compound & case & functional & magnetisation integrated within the SiCl group's atomic spheres at t = 12.38 fs [μB] & magnetisation integrated within the SiCl group's atomic spheres at t = 24.25 fs [μB] & magnetisation integrated within the SiCl group's atomic spheres at t = 37.85 fs [μB] & magnetisation integrated within the SiCl group's atomic spheres at t = 54.86 fs [μB] & magnetisation integrated within the SiCl group's atomic spheres at t = 74.87 fs [μB] & magnetisation integrated within the SiCl group's atomic spheres at t = 98.87 fs [μB] \\
\hline
Cl-terminated Si0.5Ge0.5(100)-(2×1) (one Cl per dimer atom) & recoil ejection of SiCl from the surface, SiCl with 3 Si-Ge bonds to the surface given 7.69 eV of translational energy straight out along the normal, its Si starting 2.03 Å under the highest atom, single run in a 1.22 nm² cell at 0 K & r2SCAN molecular dynamics & 0.00 & 0.00 & 0.21 & 0.11 & 0.09 & 0.13 \\